{"compound": "ordered Mg0.5Zn0.5Cu", "space_group": "Fm-3m, No. 225", "method": "LDA", "lowest optical phonon at the zone centre (negative if imaginary) [cm⁻¹]": 130.0}